HSE06 gives N_i near the SiO2/Si3N4 interface (3.1 Å into the amorphous Si3N4 from interface 1, bonded to 1 N + 2 Si at charge +1, bonded to 3 Si at charge -3) (remark: one site in one model; a metastable level; this method missed its lab check; includes rebonding) a vertical CTL (-2 → -3) referenced to the VBM of a-Si3N4 of 4.37 eV, an E_relax after vertical transition (-2 → -3) of 1.27 eV and a mass-weighted distortion ΔQ (-2/-3) of 10.6 amu^½ Å.